First-principles data

Q: What does r2SCAN meta-GGA give for the (01-15) surface of Er4Pt3 (R-3m)?
A: The surface energy is 1.12 J/m².

Task: estimate the DFT (PBE) result for the tetragonal La3ThN4 (001) surface (P4/mmm, no. 123).
Answer: surface energy 0.69 J/m²

Q: What does r2SCAN meta-GGA give for the tetragonal Zr3Si4Te2 (001) surface (I4/mmm, no. 139)?
A: The surface energy is 0.07 J/m².

Q: What does r2SCAN meta-GGA give for the tetragonal TiIrPt2 (001) surface (P4/nmm, no. 129)?
A: The surface energy is 2.09 J/m².

Task: estimate the DFT (PBE) result for the cubic Y3Pb (111) surface (Pm-3m, no. 221).
Answer: surface energy 0.84 J/m²

Q: What does r2SCAN+rVV10 give for the tetragonal BaIn2GeTe6 (100) surface (I422, no. 97)?
A: The surface energy is 0.27 J/m².

Task: estimate the r2SCAN meta-GGA result for the tetragonal BaNi2As2 (001) surface (P4/mmm, no. 123).
Answer: surface energy 0.63 J/m²

Task: estimate the r2SCAN+rVV10 result for the trigonal FrHf2N3 (0001) surface (P-3m1, no. 164).
Answer: surface energy 0.12 J/m²

Task: estimate the r2SCAN+rVV10 result for the (001) surface of Ce2H(NH2)N2 (Pm) (another cut) (remark: may be polar).
Answer: surface energy 0.74 J/m²

As measured, Ag (Fm-3m) has a mean surface energy of 1.14 J/m² (crystal-vapor).
Task: estimate the r2SCAN meta-GGA result for the hcp Ag (0001) surface.
Answer: surface energy 0.92 J/m²

Q: What does r2SCAN meta-GGA give for the orthorhombic Sc2Au (010) surface (Pnma, no. 62)?
A: The surface energy is 1.51 J/m².

Q: What does r2SCAN meta-GGA give for the cubic Tc3As7 (211) surface (Im-3m, no. 229)?
A: The surface energy is 0.77 J/m².

Task: estimate the DFT (PBE) result for the (10-11) surface of La2Ac (P6/mmm).
Answer: surface energy 0.72 J/m²

Task: estimate the r2SCAN meta-GGA result for the cubic La2LuMg (100) surface (Fm-3m, no. 225).
Answer: surface energy 0.93 J/m²

Task: estimate the DFT (PBE) result for the (111) surface of NiPtBe2 (Fm-3m) (no spin).
Answer: surface energy 2.18 J/m²

Task: estimate the r2SCAN+rVV10 result for the tetragonal ThIrSi3 (112) surface (I4mm, no. 107).
Answer: surface energy 1.64 J/m²

Q: What does r2SCAN+rVV10 give for the trigonal Y2CuO2Cl3 (10-10) surface (P3m1, no. 156)?
A: The surface energy is 0.56 J/m².

Q: What does DFT (PBE) give for the tetragonal ThNi2Si2 (103) surface (I4/mmm, no. 139) (NM calculation)?
A: The surface energy is 1.45 J/m².

Q: What does r2SCAN+rVV10 give for the hexagonal La3TiSb5 (10-10) surface (P63/mcm, no. 193)?
A: The surface energy is 0.76 J/m².

Task: estimate the r2SCAN+rVV10 result for the (001) surface of NbO(PO4) (P4/n).
Answer: surface energy 0.59 J/m²

Task: estimate the DFT (PBE) result for the tetragonal CsCaAl6Si2 (001) surface (P4/mmm, no. 123).
Answer: surface energy 0.19 J/m²

Q: What does DFT (PBE) give for the hexagonal La5Tl3 (0001) surface (P63/mcm, no. 193) (differently terminated)?
A: The surface energy is 0.69 J/m².

Task: estimate the r2SCAN meta-GGA result for the tetragonal HfPSe (100) surface (P4/nmm, no. 129).
Answer: surface energy 1.28 J/m²

Q: What does DFT (PBE) give for the orthorhombic Li2BaLaGe3 (001) surface (Cmcm, no. 63)?
A: The surface energy is 0.64 J/m².

Q: What does r2SCAN meta-GGA give for the orthorhombic Zr3Cu4Ge4 (001) surface (Immm, no. 71)?
A: The surface energy is 1.59 J/m².

Q: What does r2SCAN+rVV10 give for the trigonal TlScTe2 (0001) surface (P-3m1, no. 164) (differently terminated)?
A: The surface energy is 0.59 J/m².

Task: estimate the r2SCAN meta-GGA result for the (101) surface of Pd6P (I4/mmm).
Answer: surface energy 1.55 J/m²

Q: What does DFT (PBE) give for the tetragonal Rh2B (100) surface (I4/mcm, no. 140) (remark: perhaps lowered by a distortion)?
A: The surface energy is 1.69 J/m².

Task: estimate the r2SCAN meta-GGA result for the (11-1) surface of LaCuC (C2/m).
Answer: surface energy 1.00 J/m²

Task: estimate the DFT (PBE) result for the hexagonal CuZn3Te4 (11-20) surface (P63mc, no. 186).
Answer: surface energy 0.25 J/m²

Task: estimate the DFT (PBE) result for the cubic LiPtGa2 (331) surface (Fm-3m, no. 225).
Answer: surface energy 0.81 J/m²

Q: What does DFT (PBE) give for the orthorhombic ThSn2 (001) surface (Cmcm, no. 63)?
A: The surface energy is 0.91 J/m².